DFT results

Within DFT-PBEsol, the (11-20) surface plane of WMo<sub>2</sub>CrN<sub>4</sub> (P-6m2) (d<sub>slab</sub> = 7.0 Å) is found to have a workfunction of 4.4 eV.
Within DFT-r2SCAN, PdIn2 (C2/m) is found to have a N(E) within ~0.4 eV of E<sub>F</sub> of 0.357 states/eV per atom.
The (100) surface plane of Cd<sub>2</sub>ZnTe<sub>3</sub> (C2) (d<sub>slab</sub> = 20.2 Å) was studied in GAM, where its VBM depth below vacuum equals 5.2 eV.
A (11-20) film of Zr2WVC4 (about 8 Å thick, with Nb for the outermost Zr) was studied in HSE12s (remark: doubtful: the cells may differ in a second way, such as a distortion that only some of them made, so their differences needn't come from the stated change), where its workfunction equals 4.0 eV.